Calculated properties

Task: estimate the r²SCAN+rVV10//rev-vdW-DF2 result for Al(CH3CH(CH2)CH3)Br adsorbed on Al-terminated γ-TiAl(110) (remark: the same calculation in rev-vdW-DF2 missed its lab check; the slab's lower magnetic state isn't used).
Answer: ΔE_f [Al(s), HBr(g), CH4(g), H2(g) reference] 0.18 eV

Task: estimate the optB88-vdW//rev-vdW-DF2 result for the reaction 3 Al(CH3CH(CH2)CH3)3(g) + TaCp(CO)4(g) → Al3Ta(s) + CpH(g) + 4 CH3CH(CH3)CH3(g) + 5 CH3C(CH2)CH3(g) + 4 CO(g) (remark: this method missed its lab check, putting depositions too far uphill).
Answer: electronic reaction energy ΔE_r 3.92 eV, Gibbs free energy change at 200 °C for gaseous reactants and products each at 1 bar -3.64 eV, Gibbs free energy change at 300 °C for gaseous reactants and products each at 1 bar -5.11 eV and Gibbs free energy change at 400 °C for gaseous reactants and products each at 1 bar -6.55 eV

Q: What does r²SCAN give for interstitial Au in AuAl2 [Fm-3m] (remark: this method missed its lab check on diffusion in compounds)?
A: The activation energy for migration is 1.40 eV and the E_a of diffusion including the defect formation energy, stoichiometric compound at 300 °C is 2.88 eV.

Task: estimate the RPBE//rev-vdW-DF2 result for the reaction of adsorbed MoOCl4 with adsorbed Si to form adsorbed MoOCl3 and adsorbed SiCl on the Si-terminated (110) facet of Mo5Si3 (remark: this method puts whole depositions too far uphill; a bond is so stretched that an adsorbate may be little more than its pieces).
Answer: reaction energy E_rxn, non-interacting separate adsorbates -1.23 eV

Task: estimate the r²SCAN result for an O atom (bonded to 3 In and 1 Zn at 1.94 to 2.31 Å) in amorphous In-Ga-Zn-O (In:Ga:Zn = 5:1:3) (defect-free, quenched sample 1) (remark: such values missed their lab check; a learned potential made the glass).
Answer: electric quadrupole coupling constant C_Q of the O-17 nucleus 2.87 MHz and asymmetry parameter η of the electric field gradient tensor 0.36

Task: estimate the r²SCAN result for an O vacancy holding one H (charge +1) in a-InGaZnO4 (low density, 4.75 g/cc) (remark: not checked against measurements; a learned potential made the glass; without the cell's charged background, about 0.2 eV higher per unit of positive charge; with the core hole its sign may differ; some sites include a lasting rearrangement of the glass).
Answer: initial-state O 1s binding energy shift (averaged over O atoms within 4 Å of the defect, relative to the same atoms in the defect-free structure, mean of 23 sites) 0.18 eV, initial-state O 1s core-level shift (CLS) in binding energy, averaged over O within a 4 Å radius of the defect versus the same atoms in the pristine host, lowest among 23 defect sites -0.10 eV and initial-state O 1s binding energy shift (averaged over O atoms within 4 Å of the defect, relative to the same atoms in the defect-free structure, maximum of 23 sites) 0.38 eV

Task: estimate the RPBE//r²SCAN+rVV10 result for the etch step (*Si)(*SiH)2SiH + H2O(g) + H2O(g) → (*Si)(*SiH)SiH(OH) + *SiH2 + H2O(g) (H2O breaking the Si-Si chain bond, with a second H2O as the proton's relay) on H-terminated Si(110) (one H per surface Si atom) (1.25 nm² cell) (remark: r2SCAN+rVV10 missed its lab check on barriers; a lower path may exist).
Answer: intrinsic activation barrier (referenced to the adsorbed reactants) 2.37 eV, relative TS energy (separated reactants = 0) 2.28 eV and reverse activation barrier with respect to the adsorbed final state 1.58 eV

Task: estimate the r²SCAN+rVV10 result for AlN (wurtzite), Sc content 41.7% of cation sites ((0001) film at +1% biaxial strain, one quasi-random Al28Sc20N48 cell).
Answer: mean Z*_⊥(Al), perpendicular to c 2.67 e, mean Born effective charge of aluminum parallel to the c axis 2.84 e, mean Z*_⊥(Sc), perpendicular to c 3.01 e, mean Born effective charge of scandium parallel to the c axis 3.27 e, mean Z*_⊥(N), perpendicular to c -2.81 e and mean Born effective charge of nitrogen parallel to the c axis -3.02 e

Task: estimate the rev-vdW-DF2 result for the band of the Si-H stretch of SiH2 bonded to two O (2 modes per cell) at the reacting site after the step O-SiH2I* + H2O → O-SiH2(OH)* + HI (earlier: SiH2I2 binds at O-H and loses I as HI) on hydroxylated α-cristobalite SiO2(101) (single silanols, 4.9 OH/nm²) (1.6 nm² cell) (remark: such values missed their lab check in r2SCAN+rVV10; the product may have lower forms).
Answer: harmonic band position averaged over modes with intensities as weights 2192 cm^-1

Q: What does GGA-PBEsol give for the nitrogen interstitial in ruthenium metal (Ru) [P6_3/mmc] (remark: not checked against measurements)?
A: The defect formation energy relative to the lowest-energy N site is 0.00 eV.

Q: What does ωB97M-V with measured sublimation enthalpies and rev-vdW-DF2's formation energy of the solid give for the reaction 2 Ni(CH2CHCH2)Cp(g) + 4 SiHCl3(g) → Ni2Si(s) + 3 SiCl4(g) + 2 CpH(g) + 2 CH3CHCH2(g) (remark: this method missed its lab check)?
A: The ΔH_rxn(298 K) is -4.79 eV.

Q: What does r²SCAN give for an O atom (bonded to 3 Ga; 3.30 Å from the defect) at interstitial H (charge -1; as H on metal; nearest metals Ga at 1.8 Å, In at 1.9 Å, In at 2.7 Å, Ga at 2.9 Å and Ga at 3.4 Å) in a-InGaO (In:Ga = 1:2) (remark: such values missed their lab check; a learned potential made the glass; usually not the lowest form at this charge)?
A: The electric quadrupole coupling constant C_Q of the O-17 nucleus is 6.41 MHz and the asymmetry parameter η of the electric field gradient tensor is 0.33.

Task: estimate the DD-RSH-CAM result for zirconium-site vanadium in m-zirconium oxide.
Answer: d_min(V–O), q = +1 1.67 Å, displacement of V from the lattice site in charge state +1 0.24 Å, d_min(V–O), q = 0 1.72 Å, displacement of V from the lattice site in charge state 0 0.27 Å, d_min(V–O), q = -1 2.02 Å and displacement of V from the lattice site in charge state -1 0.07 Å

Task: estimate the HSE result for W on Mo's site beside O on S's site in free-standing monolayer 2H-MoS2.
Answer: thermodynamically stable charge state with the Fermi level at mid-gap 0.00 e and only stable charge state 0.00 e

Q: What does HSE06 on r²SCAN geometries give for an O atom (neighbours Zn at 1.98 Å (which has 4 O), Zn at 1.99 Å (4 O), In at 2.12 Å (5 O), In at 2.20 Å (4 O); 2.84 Å from the defect) at an O vacancy (charge +1; the missing O was bonded to 4 In; nearest metals In at 1.9 Å, In at 2.2 Å, In at 2.3 Å, In at 2.4 Å and Ga at 3.4 Å) in amorphous In-Ga-Zn-O (In:Ga:Zn = 3:1:2) (remark: not checked against measurements; a learned potential made the glass; it may ionize in a larger cell)?
A: The ¹⁷O a_iso is -98.0 MHz, the smallest-magnitude principal component of the oxygen-17 hyperfine interaction is -80.0 MHz, the ¹⁷O hyperfine principal value (intermediate in magnitude) is -81.0 MHz and the largest-magnitude ¹⁷O A-tensor principal component is -133 MHz.

Task: estimate the r²SCAN result for an In atom (with a share of the trapped electrons; neighbours O at 2.12, 2.13, 2.13 and 2.14 Å; nearest metal In at 2.89 Å; 2.88 Å from the defect) at interstitial H (charge -1; as a hydroxyl; nearest metals Zn at 2.4 Å, Zn at 2.4 Å, Ga at 2.5 Å, Zn at 2.6 Å and Ga at 2.8 Å) in amorphous In-Ga-Zn-O (In:Ga:Zn = 4:2:3) (remark: not checked against measurements; a learned potential made the glass; it may ionize in a larger cell; metals trap two of the electrons, and in HSE06 such forms are almost never as stable as charge +1; without the cell's charged background, about 0.2 eV higher per unit of positive charge; with the core hole its sign may differ).
Answer: In 1s XPS binding energy shift (initial-state approximation) referenced to the mean of all In sites in the defect-free film 0.13 eV and initial-state In 1s core-level binding energy shift relative to the same atom in the defect-free structure 0.31 eV

Q: What does CCSD(T)//ωB97X-D3(BJ) give for the gas-phase protolysis TaF5 + HI → TaF4I + HF (remark: the same calculation in ωB97M-V missed its lab check on activation energies; the saddle lies below the separated products; its basis overbinds saddles with such heavy atoms, so the barrier is probably too low)?
A: The ΔH‡ (298 K, singlet path, vs. separated reactants) is 34.1 kJ mol⁻¹.

Task: estimate the ωB97M-V//ωB97X-D3(BJ) result for gaseous IrS (name: iridium monosulfide) (remark: the doublet is spin-contaminated, so the true gap may differ much).
Answer: electronic energy of the S = 1/2 state relative to the S = 3/2 state 0.47 eV

Task: estimate the ωB97X-D3(BJ) result for gaseous Y(OMe)3⁻ (doublet, anion of: trimethoxoyttrium).
Answer: zero-point energy E_ZP 3.300 eV

Task: estimate the ωB97M-V//PBE0-D3(BJ) result for the gas-phase reaction Si(OMe)3(Me-amd) → Si(OMe)2(Me-amd) + OMe (Me-amd: N,N'-dimethylacetamidinato) (remark: not checked against measurements).
Answer: bond dissociation enthalpy, ΔH_298 457.7 kJ mol⁻¹, Δ_rG (298 K, 1 bar) 404 kJ mol⁻¹, Δ_rG (500 K, 1 bar) 365 kJ mol⁻¹ and Δ_rG (700 K, 1 bar) 327 kJ mol⁻¹

Q: What does r²SCAN + harmonic transition-state theory give for near-interfacial V_O in model 2 of an amorphous SiO2/InGaZnO4 bilayer, both layers amorphous (6.6 Å into the amorphous InGaZnO4 from interface 1, total charge +1, reaction: H in the O vacancy → the vacancy + H on a nearby anion) (remark: one path at one site in one model; the products have a lower arrangement; only H's modes are counted; no tunnelling; not checked against measurements)?
A: The hydrogen-to-deuterium isotope effect on the backward reaction rate at 125 °C is 5.3 and the hydrogen-to-deuterium isotope effect on the backward reaction rate at 400 °C is 2.8.

Task: estimate the r²SCAN result for wurtzite Al0.67Sc0.33N with 8.33% Mg and 8.33% Hf on the cation sublattice (stress-free, one quasi-random Al24Sc16Hf4Mg4N48 cell, uniform polarization reversal through the layered hexagonal structure) (remark: not checked against measurements).
Answer: polarization reversal barrier 33.5 meV per formula unit, energy difference between the reversed and initial states at fixed dopant positions 4.7 meV per formula unit and ferroelectric polarization P_s along c, half of the total reversal 2P_s 92.3 μC/cm²

Task: estimate the r²SCAN-D4/SMD//B3LYP-D4 with no outer waters result for the aqueous half-reaction [VOF3(H2O)2] + H⁺ + e⁻ ⇌ [VF3(OH)(H2O)2] (remark: the same calculation in ωB97M-V/SMD missed its lab check; the method's mean absolute error on like measurements is 0.26 V).
Answer: standard half-cell reduction potential versus SHE 0.29 V

Q: What does PBE0-D3(BJ)//ωB97X-D3(BJ) give for the gas-phase ion-pair formation e⁻ + Hf(NHMe)(OMe)3 → Hf(OMe)3⁺ + NHMe⁻ + e⁻ (remark: not checked against measurements)?
A: The thermodynamic threshold (T = 0 K) is 9.70 eV.